Simulation summary

H-terminated Si(110) except at the reaction site, reaction Si3H8(g) → Si2H5* + SiH3* (dissociative adsorption) at two top atoms that surface each other across a trough (bare Si and bare Si), slab model with a 1.25 nm² lateral cell by r2SCAN+rVV10 -> Si-Si distance at the transition state (a bond that the reaction forms, shorter of two) 2.65 Å, Si-Si distance at the transition state (a bond that the reaction forms, longer of two) 3.13 Å, TS bond length of the Si–Si bond that is cleaved 2.40 Å, lower-bound estimate of the transition structure's imaginary frequency 107 cm-1